DFT results

anatase (TiO2), +3% biaxial strain in the (100) plane by GFN1-xTB (tight binding) (remark: doubtful) -> harmonic average of the effective mass of holes over crystal directions 1.107 m_0 [experimental value: unstrained TiO2 (anatase, I41/amd): hole mass = 0.8 m_e]
Cs4BiTaCl12 (R-3m), +0.5% biaxial strain in the (0001) plane by PW91 -> harmonic average of the effective mass of holes over crystal directions 3.464 m_0
Ca2Zn5O7 (R3m) by vdW-DF-cx -> harmonic average of the effective mass of holes over crystal directions 0.957 m_0
8H-ZnS (P63mc), -1% biaxial strain in the (0001) plane by DFT (LDA) -> harmonic average of the effective mass of holes over crystal directions 0.423 m_0, strain energy per atom 1.981 meV/atom, average of the two in-plane principal stresses (tension taken as positive) -1.713 GPa [experimental value: unstrained ZnS (phase not stated): hole mass = 0.58 m_e]